HSE06 hybrid DFT gives KNaAgBr3 [P21/m] a calculated least direct gap of 3.59 eV and a calculated band gap with spin-orbit coupling of 3.52 eV.
HSE06 hybrid DFT predicts that RbIF$_2$ [R$\bar{3}$m, no. 166] has a calculated least direct gap of 3.53 eV, a calculated band gap with spin-orbit coupling of 3.19 eV and a calculated least direct gap with spin-orbit coupling of 3.23 eV.
HSE06 hybrid DFT predicts that Mo$_2$O$_{13}$P$_3$ [P$\bar{1}$, no. 2] has a calculated least direct gap of 1.06 eV.
HSE06 hybrid DFT predicts that C$_4$H$_{10}$Cl$_4$S$_2$Te [P2$_1$, no. 4] has a calculated least direct gap of 3.14 eV, a calculated band gap with spin-orbit coupling of 2.88 eV and a calculated least direct gap with spin-orbit coupling of 2.88 eV.
HSE06 hybrid DFT predicts that Ag$_2$CO$_3$ [C2/c, no. 15] has a calculated least direct gap of 2.57 eV and a calculated band gap with spin-orbit coupling of 1.90 eV. In experiments on Ag2CO3 (monoclinic, P21/m), the band gap is 2.5 eV.
r2SCAN+rVV10 predicts that C$_{14}$H$_{13}$BrCl$_2$N$_2$O$_2$PtS [P$\bar{1}$, no. 2] has a calculated least direct gap of 2.25 eV and a calculated band gap with spin-orbit coupling of 2.02 eV.
HSE06 hybrid DFT predicts that NaCeSe4 [P4/nbm] has a calculated least direct gap of 2.12 eV.
HSE06 hybrid DFT predicts that Pu$_2$HBr$_3$ [C2/m, no. 12] has a calculated least direct gap of 0.16 eV.
HSE06 hybrid DFT predicts that CaCuTiP$_3$O$_{12}$ [R3c, no. 161] has a calculated least direct gap of 2.33 eV.
HSE06 hybrid DFT predicts that (H3O)2LiTiF6 [C2/m] has a calculated least direct gap of 3.55 eV.
HSE06 hybrid DFT gives MnLi$_2$Br$_4$ [Cmmm, no. 65] a calculated least direct gap of 4.52 eV.
r2SCAN+rVV10 predicts that NpCl2F [Cm] has a calculated least direct gap of 1.87 eV and a calculated band gap with spin-orbit coupling of 1.66 eV.
HSE06 hybrid DFT gives Er$_2$NCl$_3$ [C2/m, no. 12] (remark: 4f levels left out) a calculated least direct gap of 3.77 eV.
r2SCAN+U gives NpKF$_6$ [R$\bar{3}$m, no. 166] a calculated least direct gap of 2.09 eV and a calculated band gap with spin-orbit coupling of 1.75 eV.
HSE06 hybrid DFT gives C7H19IN2 [P21] a calculated least direct gap of 5.88 eV, a calculated band gap with spin-orbit coupling of 5.60 eV and a calculated least direct gap with spin-orbit coupling of 5.63 eV.
HSE06 hybrid DFT predicts that NaAl(CO$_3$)(OH)$_2$ [Imma, no. 74] has a calculated least direct gap of 7.26 eV and a calculated band gap with spin-orbit coupling of 7.06 eV.